{"compound": "Ni at the Σ7 [-111] symmetric tilt boundary with a (321) boundary plane in bcc Mo", "system": "most stable solute configuration, Γ = 1/0.93 atoms/nm²", "method": "r2SCAN", "minimum Ni-Mo distance from the solute [angstrom]": 2.46, "Bader charge on the Ni solute atom [e]": -0.65, "V_Voronoi of the Ni solute [Å^3]": 14.5}